First-principles data

Within PBE+D3(BJ), AsNbS4 (space group I-4) is found to have a formation energy from the elements of -0.41 eV per atom.
Within SCAN, Li2NbOsO6 (space group R3) (remark: doubtful: it includes the strain energy of another functional's geometry) is found to have a formation energy from the elements of -2.10 eV per atom.
Within PBEsol, Be3PbO4 (space group P-62c) is found to have a formation energy from the elements of -2.33 eV per atom.
Within MACE-MPA-0 (machine-learned potential), RuPdSi2 (space group Pmn21) is found to have a formation energy from the elements of -0.61 eV per atom.
Sn8PdRu (space group I-4c2) was studied in SevenNet-0 (machine-learned potential), where its formation energy from the elements equals -0.20 eV per atom.
ordered Hf0.25Zr0.25Ti0.5Se2 (space group Cmm2) was studied in PBE, where its formation energy from the elements equals -1.07 eV per atom.
CuSc2Al3O8 (space group P1) was studied in r2SCAN (remark: doubtful: it includes the strain energy of another functional's geometry), where its formation energy from the elements equals -3.11 eV per atom.
Within LDA, MoSeTe (space group R3m) (remark: doubtful: it includes the strain energy of another functional's geometry) is found to have a formation energy from the elements of -0.46 eV per atom.